## perovskite-phase BaTiO3 with Sn occupying 6 of the Ti sites in 8 formula units, 1 SQS cell, stress = 0
DFT-PBEsol results
remark: not checked against measurements
formation energy relative to 0.25 perovskite BaTiO3 + 0.75 perovskite BaSnO3: -2.7 meV per formula unit